Calculations on a nearest-neighbor N_O–v_O pair in hexagonal La2O3 (charge 0, spin 1/2, on the O site with 6 La at a mean 2.73 Å and the O site with 4 La at a mean 2.39 Å, about Cs symmetry, nucleus: La with 6 O at 2.30 to 2.74 Å, 5.66 Å from the atom with the most spin) with DD-PBE0 on HSE06 geometries (remark: the isotropic part lacks core polarization) yield an isotropic HFCC for lanthanum-139 of 106 MHz and a ¹³⁹La dipolar hyperfine term A_dip (A∥ = A_iso + 2A_dip) of 18.8 MHz.